Formula  Theory  Remark  Log10 of the desorption rate constant in s⁻¹ (200 °C)  Log10 of the desorption rate constant in s⁻¹ (300 °C)  Log10 of the desorption rate constant in s⁻¹ (400 °C)
CH3CCH on the Al-terminated (10-11) surface of Ni2Al3  detailed balance with unit sticking on RPBE//rev-vdW-DF2  the same calculation in rev-vdW-DF2 missed its lab check on binding energies  -1.8  1.6  3.9